According to HSE06 on r2SCAN geometries, an In atom (bonded to 6 O; 3.93 Å from the defect) at an O vacancy holding two H (charge 0; as two H on metals; the missing O was bonded to 2 In, 1 Ga and 1 Zn; nearest metals Zn at 2.1 Å, In at 2.2 Å, Ga at 2.3 Å, In at 2.4 Å and In at 3.3 Å) in amorphous In-Ga-Zn oxide (In:Ga:Zn = 1:2:1) (remark: such values missed their lab check, which had only other elements; a learned potential made the glass; the sign means little, as η is near 1) has a nuclear quadrupole interaction constant C_Q(¹¹⁵In) of 236 MHz.
At the RPBE//rev-vdW-DF2 level, surface Rh(CH₂CHCH₂)(CO)₂ splitting into Rh(CH₂CHCH₂)(CO) and CO, all adsorbed, on Al/Rh-terminated RhAl(110) precovered with 4.0 C₂H₅ per nm² (1.01 nm² surface supercell) shows a saddle-point energy with respect to the gaseous reactant of 0.31 eV and a transition-state energy relative to that on the clean surface, both referenced to the gas phase of 1.58 eV.
At the r2SCAN molecular dynamics level, one impact of a neutral 25 eV Ar atom on reconstructed OH-terminated a-SiO₂ surface (normal incidence, impact parameters 1.06 Å to O (2.2 Å deep) and 1.50 Å to Si (2.4 Å deep), slab at 0 K, depth measured from the topmost host atom, positive inward) (remark: one trajectory, not a mean; a learned potential made the glass) shows a projectile depth d(t = 36 fs) of 1.93 Å, a projectile depth d(t = 46.5 fs) of 2.44 Å, a projectile depth d(t = 87 fs) of 3.45 Å, a projectile depth d(t = 147 fs) of 2.47 Å, a projectile depth d(t = 180 fs) of 1.60 Å and a projectile depth d(t = 229.5 fs) of 0.29 Å.
According to r2SCAN on HSE06 geometries, a Te_{O} center in beta-gallium(III) oxide (charge +1, spin 1/2, on the O site with 3 Ga at a mean 1.91 Å, about Cs symmetry, nucleus: Ga with 4 O at 1.82 to 1.89 Å, 3.12 Å from the atom with the most spin, mean of 2 alike) (remark: this charge is never the stable one) has a ⁶⁹Ga quadrupolar coupling constant C_Q of 18.1 MHz and a net spin within the atom's Voronoi cell of 0.008 electrons.
According to DD-PBE0 on HSE06 geometries, Hf on In's site next to Mg on In's site in bixbyite In2O3 (Ia-3) (charge +1, spin 1/2, on the In site with 6 O at a mean 2.18 Å and the In site with 6 O at a mean 2.19 Å, about C1 symmetry, nucleus: O with 1 Mg at 2.18 Å and 2 In at 2.19 to 2.29 Å, with the most spin) has a ¹⁷O isotropic hyperfine coupling constant of -41.7 MHz, a uniaxial hyperfine constant b of the oxygen-17 nucleus (A∥ = a + 2b) of -116 MHz, an oxygen-17 quadrupole coupling constant (QCC) of -13.6 MHz and a net spin within the atom's Voronoi cell of 0.774 electrons.
According to RPBE//rev-vdW-DF2, the dissociation of Ti(cyclo[CCHCHCHCH])* into Ti* and cyclo[CCHCHCHCH]* on the Si/Ti-terminated Ti₅Si₃(0001) surface (remark: the program warned about an electronic state; the saddle has no imaginary mode on a rigid slab) has an activation energy (E_a) relative to the adsorbed reactant state of 0.95 eV.
According to RPBE, Zn migration along a Σ3 [11̄0](111) symmetric tilt boundary of bcc-Mo (remark: the same calculation in r2SCAN missed its lab check) has a Q along [11̄0] (formation + migration) of 1.72 eV, a Q along [112̄] (formation + migration) of 1.72 eV, a minimum activation energy over directions, referenced to bulk diffusion of -2.20 eV and an E_a,gb(min) − E_a,bulk + ΔE_seg of -2.65 eV.
According to PBEsol on HSE06 geometries, the La_{Al}–Zn_{Al} complex in alpha-aluminum oxide (#167) (charge 0, spin 1/2, about C1 symmetry, nucleus: Al with 6 O at 1.80 to 1.98 Å, 1.97 Å from the atom with the most spin) has a net spin within the atom's Voronoi cell of -0.005 electrons.
According to DFT-HSE06, a Ga vacancy near the Si₃N₄/Al₀.₂₅Ga₀.₇₅N interface, polar faces (d = 5.8 Å from interface 1 on the Al₀.₂₅Ga₀.₇₅N side, metal-polar Al₀.₂₅Ga₀.₇₅N (0001) contacting Si₃N₄, 4×N coordination) (remark: one site in one model; the defect moves or rebonds away from this site) has a net spin polarization N↑ − N↓ in charge state +4 of 1 μ_B, a d(N–N), shortest across the vacancy in the +4 charge state of 1.26 Å and a Hirshfeld spin population of the most spin-polarized atom, N, charge state +4 of 0.73 μ_B.
According to DFT-HSE06, interstitial H near the interface of amorphous Al2O3 on amorphous Si3N4 (3.8 Å into the amorphous Si3N4 from interface 2, bonded to 1 N at charge +1, bonded to 1 Si at charge -1) (remark: one site in one model; a metastable level; its rebonding leaves an atom further out short of a bond; the H stays a proton, with its electrons on the stack's own atoms; this method missed its lab check; includes rebonding) has a ΔQ between the relaxed geometries of charge states +1 and 0 of 5.0 amu^½ Å.
According to ωB97X-D3(BJ), an intermediate of the proton-transfer (protolysis) reaction IrCl₃ + N₂H₄ → Ir(NH₂NH)Cl₂ + HCl in the gas phase (triplet, whose only reacting bonds are the old H-N and the new Ir-N) has an iridium–chlorine distance for the bond that the reaction cleaves of 3.97 Å, a bond order (Mayer) of the Ir–Cl bond broken on going from reactants to products of 0.05, a hydrogen–nitrogen distance for the bond that the reaction cleaves of 1.08 Å, a bond order (Mayer) of the H–N bond broken on going from reactants to products of 0.77, a d(Ir–N) for the bond formed by the reaction of 2.04 Å and a Mayer bond index of the Ir-N bond that the reaction creates of 1.24.
At the r2SCAN+rVV10 level, GaN(101̄0) (one NH₂ per top Ga, one H per top N) after HF adsorption of 2.0 nm⁻² (surface unit cell of 0.99 nm²) (remark: from a provisional projection) shows a ⟨ICOHP⟩ of F–Ga bonds, added F bound to 1 Ga of -6.45 eV and a ⟨ICOBI⟩(F–Ga), added F, CN_Ga = 1 of 0.58.